## clean (100)-oriented tungsten surface, one impact of a neutral 15 eV He atom, normal impact, in-plane distance from the aim point 1.63 Å for outermost-layer W and 1.06 Å for W at depth 1.5 Å, sample at 0 K, depths referenced to the topmost host atom, negative outward
r²SCAN molecular dynamics results
remark: one trajectory, not a mean
slab kinetic energy at 116.9 fs: 3.25 eV
slab kinetic energy at 161.6 fs: 4.52 eV
slab kinetic energy at 203.6 fs: 3.13 eV

## uncovered (1̄11) face of HfO₂ in the monoclinic phase, one impact of a neutral 35 eV Ar atom, incident along the normal, aimed at a point 0.1 Å from the middle of the widest gap between the top atoms, on a line that passes 0.30 Å from O 2.0 Å below the top and 1.78 Å from Hf 1.5 Å below the top, slab at 0 K, depths below the host's highest atom, negative above it
r²SCAN molecular dynamics results
remark: one trajectory, not a mean
slab kinetic energy at 1 fs: 0.00 eV
slab kinetic energy at 6 fs: 0.00 eV
slab kinetic energy at 11 fs: 0.00 eV
slab kinetic energy at 16.1 fs: 0.04 eV
slab kinetic energy at 21.3 fs: 0.35 eV
slab kinetic energy at 27.4 fs: 3.89 eV

## Si(100)-(2×1), with one Cl on each dimer atom, one impact of a neutral 5 eV Cl atom, incident along the normal, aimed at a point 0.1 Å from the highest Si atom, on a line that passes 0.75 Å from Cl 1.9 Å above the top and 0.10 Å from Si at the top, slab at 0 K, depths below the host's highest atom, negative above it
r²SCAN molecular dynamics results
remark: one trajectory, not a mean
slab kinetic energy at 1.3 fs: 0.00 eV
slab kinetic energy at 13.1 fs: 0.00 eV
slab kinetic energy at 24.9 fs: 0.01 eV
slab kinetic energy at 37.4 fs: 0.19 eV
slab kinetic energy at 44.2 fs: 0.90 eV
slab kinetic energy at 60 fs: 3.43 eV

## (0001)-oriented graphite, one impact of a neutral 48 eV Ar atom, incident along the normal, aimed at a point 0.1 Å from the highest C atom, on a line that passes 0.10 Å from C at the top and 1.36 Å from C at the top, slab at 0 K, depths below the host's highest atom, negative above it
r²SCAN molecular dynamics results
remark: one trajectory, not a mean
slab kinetic energy at 0.9 fs: 0.00 eV
slab kinetic energy at 5.1 fs: 0.00 eV
slab kinetic energy at 9.4 fs: 0.03 eV
slab kinetic energy at 14 fs: 0.85 eV
slab kinetic energy at 18.3 fs: 7.72 eV
slab kinetic energy at 20.5 fs: 16.17 eV

## clean (111)-oriented platinum surface, one impact of a neutral 6.8 eV Xe atom, incident angle 45° (0° = normal), undeflected path 1.40 Å from one Pt and 1.12 Å from a second, both in the top layer, sample at 0 K, depths referenced to the topmost host atom, negative outward
r²SCAN molecular dynamics results
remark: one trajectory, not a mean
slab kinetic energy at 128.4 fs: 0.64 eV
slab kinetic energy at 134.2 fs: 0.90 eV
slab kinetic energy at 191.9 fs: 1.09 eV
slab kinetic energy at 246.3 fs: 0.82 eV
slab kinetic energy at 300.4 fs: 1.02 eV
slab kinetic energy at 354.9 fs: 1.56 eV

## Si₀.₅Ge₀.₅(100)-2×1 passivated with one chlorine atom per dimer atom, one impact of a neutral 25 eV Ar atom, incident along the normal, aimed at a point 0.1 Å from the middle of the widest gap between the top atoms, on a line that passes 1.85 Å from Ge 1.2 Å below the top and 0.23 Å from Ge 2.5 Å below the top, slab at 0 K, depths below the host's highest atom, negative above it
r²SCAN molecular dynamics results
remark: one trajectory, not a mean
slab kinetic energy at 237.8 fs: 3.56 eV
slab kinetic energy at 279.8 fs: 4.76 eV
slab kinetic energy at 363.8 fs: 3.83 eV

## bare Mo(110), one impact of a neutral 5 eV H atom, incident along the normal, aimed at a point 0.1 Å from the highest Mo atom, on a line that passes 0.10 Å from Mo at the top and 1.47 Å from Mo 2.1 Å below the top, slab at 0 K, depths below the host's highest atom, negative above it
r²SCAN molecular dynamics results
remark: one trajectory, not a mean; leaves out the loss to the electrons, which may be larger
slab kinetic energy at 0.3 fs: 0.00 eV
slab kinetic energy at 2.1 fs: 0.00 eV
slab kinetic energy at 3.8 fs: 0.00 eV
slab kinetic energy at 5.9 fs: 0.06 eV
slab kinetic energy at 6.8 fs: 0.18 eV
slab kinetic energy at 8.7 fs: 0.23 eV

## clean (0001)-oriented ruthenium surface, one impact of a neutral 35 eV Ar atom, impact along the surface normal, target point offset 0.1 Å from the center of the largest top-layer opening, initial lateral distances 1.46 and 1.58 Å to top Ru atoms, substrate temperature 0 K, depths referenced to the highest host atom, positive inward
r²SCAN molecular dynamics results
remark: one trajectory, not a mean
slab kinetic energy at 41 fs: 17.11 eV
slab kinetic energy at 107.2 fs: 8.79 eV
slab kinetic energy at 129.7 fs: 8.73 eV
slab kinetic energy at 150.2 fs: 10.92 eV
slab kinetic energy at 189.5 fs: 6.58 eV
slab kinetic energy at 232.4 fs: 3.91 eV